NiAs-type PtSn [#194], Ir atom occupying a Pt lattice site, 1/16 substitution / hybrid DFT (HSE06) (remark: doubtful) / electronic density of states near the Fermi level (within about 0.4 eV): 0.266 states/eV per atom
Mg3Ga [#59], Sn atom occupying a Ga lattice site, 1/8 substitution / DFT (r2SCAN) / electronic density of states near the Fermi level (within about 0.4 eV): 0.382 states/eV per atom
Hf3Zr3AuSb2 [#157], Pb atom occupying a Sb lattice site, 1/6 substitution / DFT (PBEsol) / electronic density of states near the Fermi level (within about 0.4 eV): 0.659 states/eV per atom
Pt9Pd2Au [P4/mmm], neutral Pd-on-Pt antisite (site 1 of 4), 24-atom cell / SCAN+rVV10 / electronic density of states near the Fermi level (within about 0.4 eV): 1.389 states/eV per atom
MnAl3 [I4/mmm] / DFT (r2SCAN) (remark: doubtful: the average over energy may be far from the value at the Fermi level itself, and can even change the other way) / electronic density of states near the Fermi level (within about 0.4 eV): 0.280 states/eV per atom / spin polarisation of the electronic states near the Fermi level: 31.61 %
Hf2STe3 [#12], neutral vacancy on the Hf sublattice (8-fold site), supercell of 36 atoms / r2SCAN+D3(BJ) / electronic density of states near the Fermi level (within about 0.4 eV): 0.278 states/eV per atom
Pt2CuAl [P4/mmm] / DFT (r2SCAN) / electronic density of states near the Fermi level (within about 0.4 eV): 0.211 states/eV per atom
elemental silver, substitutional Ru, 1/27 substitution / HSEsol (remark: doubtful) / electronic density of states near the Fermi level (within about 0.4 eV): 0.275 states/eV per atom